Simulation summary

Ga₇PSb₆ [I4̄m2, no. 119]
functional: hybrid DFT (HSE06)
ΔH_f: -0.25 eV/atom

ordered AlAs₀.₅Sb₀.₅ [P4̄m2, no. 115]
functional: vdW-DF-cx
remark: doubtful: it includes the strain energy of another functional's geometry
ΔH_f: -0.27 eV/atom

LaPtSbO6 [P312]
functional: r²SCAN+D3(BJ)-ATM
remark: doubtful: it includes the strain energy of another functional's geometry
ΔH_f: -1.99 eV/atom

ordered PtSi₁.₂₅Ge₀.₇₅ [P4̄3m, no. 215]
functional: rMS-RPBEl
ΔH_f: -0.40 eV/atom

BaSrTiTe2Se2 [P21]
functional: DFT-PBEsol
ΔH_f: -1.43 eV/atom

wolframite-type GaTaO₄
functional: MACE-MPA-0 (machine-learned potential)
ΔH_f: -2.60 eV/atom

MoPt3Cu2 [P4/mmm]
functional: PET-MAD-S 1.6 (machine-learned potential)
ΔH_f: -0.27 eV/atom

Cu₃Sn₄ [C2/m, no. 12]
functional: SG4
ΔH_f: -0.09 eV/atom

NbAg₃ [P4/nmm, no. 129]
functional: r²SCAN-L
ΔH_f: 0.17 eV/atom

Y₄Ag₃AuTe₂ [Imm2, no. 44]
functional: DFT (r2SCAN)
ΔH_f: -0.80 eV/atom

L10 TaIr
functional: optB88-vdW
ΔH_f: -0.62 eV/atom

MgRuIrGe [F4̄3m, no. 216]
functional: r²SCAN+SOC
ΔH_f: -0.32 eV/atom